First-principles data

With r2SCAN+rVV10//rev-vdW-DF2, we obtain for the reaction Co(CO)3(NO)* → Co(CO)2(NO)* + CO* on Si-terminated CoSi2(111) precovered with 3.6 CO per nm² (periodic surface cell of 1.12 square nanometres) (remark: the same calculation in rev-vdW-DF2 missed its lab check on clean surfaces' barriers; any barrier to entering the layer is left out) a transition-state energy relative to the gas-phase reactant of -0.20 eV.